First-principles data

Calculations on In-substituted Si (Fd-3m, dopant site fraction 3.12%, dopant density 1.5×10²¹ cm⁻³) (neutral dopants in a periodic supercell, undoped r2SCAN lattice parameters, without SOC) with r2SCAN (remark: the same calculation in HSE06 missed its lab check) yield a theoretical change in the band gap (undoped host with as many holes in jellium) of 0.032 eV, an optical effective mass (undoped host with as many holes in jellium) of 0.396 m_e and a unscreened plasma energy (undoped host with as many holes in jellium) of 2.32 eV.

With HSE06 on r2SCAN+rVV10 geometries, we obtain for an unsupported 3-cation-layer slab model of the rutile (P42/mnm) GeO2 (001) surface (both faces clean, not allowed to lower its symmetry) (remark: not checked against measurements; keeps its phase only while its symmetry is held) a surface energy (mean of both faces) of 2.40 J/m², an energy relative to the bulk rutile (P42/mnm) phase of 1938.2 meV per cation and a magnitude of the difference between its faces' vacuum levels of 0.00 eV.

Calculations on an interstitial hydrogen atom in zinc-blende InAs (q = +1) with r2SCAN yield a distance from H to As (the nearest As) of 1.53 Å, a distance from H to In (the nearest In) of 2.14 Å and a distance from H to In (the 2nd to 4th nearest In) of 3.35 Å.

Calculations on an O atom (bonded to 1 In, 1 Ga and 1 Zn; to 2 In, 1 Ga and 1 Zn without the defect; 3.10 Å from the defect) at an O vacancy (charge +2; the missing O was bonded to 1 In, 1 Ga and 1 Zn; nearest metals Zn at 2.1 Å, In at 2.5 Å, Ga at 3.0 Å, Ga at 3.1 Å and Ga at 3.5 Å) in amorphous phase of InGaZnO4 (270 K/ps quench) with r2SCAN (remark: not checked against measurements; a learned potential made the glass; without the cell's charged background, about 0.2 eV higher per unit of positive charge; with the core hole its sign may differ) yield an initial-state O 1s binding-energy shift (relative to its element's mean in the defect-free film) of 0.22 eV and an initial-state O 1s binding-energy shift (relative to the same atom without the defect) of 0.32 eV.

Calculations on the gas-phase reaction Hf(CH3O)3Cp + cyclo[CH2SiH2CH2SiH2] → Hf(CH2SiH2CH2SiH2OCH3)(CH3O)2Cp (second reactant: a molecular model of a carbosilane ring of two Si; surface modeled: a low-k organosilicate) with ωB97X-D3(BJ) (remark: the new group bends back onto the metal, which a surface may not allow; the bond is only partly broken in the product) yield a Hirshfeld charge on the Hf in the product of 0.66 e and a Hirshfeld charge on the Si at the reaction site in the product of 0.34 e.

With r2SCAN+rVV10, we obtain for the reaction [C6H5N]H* + WF6 → [C6H5N]WF5* + HF at a full inhibitor layer of aniline (bound by aniline → C6H6N* + ½ H2; 4.5 per nm²), less one molecule per cell, on clean (100)-oriented TiN surface (1.78 nm² periodic slab model) (remark: not checked against measurements) a reaction energy (from the separated reactants to the adsorbed products) of -1.71 eV and a reaction energy (from the separated reactants to the separated products) of -1.12 eV.

Calculations on Ge-substituted Pca2₁ ZrO2, 6.25% of cation sites ((111) layer under equibiaxial strain of 0%, one Zr30Ge2O64 special quasi-random cell, domain-wall-free switching with interchange of spacer and polar sublayers) with LDA (remark: not checked against measurements) yield a switching barrier of 16.5 meV per formula unit, an energy of the reversed state relative to the start, with the dopants left in place of 0.0 meV per formula unit and a spontaneous polarization (half the charge switched along c) of 48.0 μC/cm².

With transition-state theory on rev-vdW-DF2//r2SCAN+rVV10, we obtain for the reaction NH2* + aniline → NHPh* + NH3 on amorphous Si3N4 with 4.3×10¹⁴ cm⁻² NH2 and 4.3×10¹⁴ cm⁻² NH (supercell area 1.16 nm², p_gas = 10 Pa) (remark: not checked against measurements; its edge-sharing tetrahedra may be unusually reactive; one patch of a glass that a learned potential made; the slab has a lower form; with estimated vibrations) a Arrhenius activation energy of desorption of the gaseous product (250 °C) of 0.46 eV and a log10 of the rate constant of desorption of the gaseous product in s⁻¹ (250 °C) of 12.0.